## wurtzite MnO [P63mc]
PBE results
largest atomic moment: 3.68 μB
magnetisation: 0.00 T
lead of parallel spins over the best other order: -347 meV per magnetic atom
measured: MnO (phase not stated): ordered moment 4.58 μB (for Mn, type-II antiferromagnetic phase)